Computed values

When the reaction Ga-O + H2O → Ga-OH + H-O of one molecule with one Ga-O bond in InGaZnO4 in non-crystalline form (at one 2.13 Å bond picked for a low transition state, with the attacked Ga bonded to 5 O, and the leaving O to 2 Zn, 1 In and 1 Ga at angles of 93°, 121° and 129° to the bond, before the molecule comes) is calculated with r²SCAN+rVV10 (remark: a learned potential made the glass), the net charge on the attacked Ga by Bader partitioning is 1.94 e and the Bader charge q(O) of the leaving atom is -1.26 e.

We ran r²SCAN+rVV10 on the reaction Ga-O + H2 → Ga-H + H-O of one molecule with one Ga-O bond in Ga2O3 in non-crystalline form (TS for attack on Ga at one typical site: 1.87 Å bond, Ga with 4 O neighbors, leaving O with 3 Ga neighbors, angles to the bond 111° and 121°) (remark: a learned potential made the glass; other bonds change too; reducing the cations instead may be far more favourable) and found that its net charge on the attacked Ga by Bader partitioning is 1.86 e, its Bader charge q(O) of the leaving atom is -1.23 e, its QTAIM charge of the molecule's attacking H atom is -0.33 e and its q_Bader(transferred H) is 0.32 e.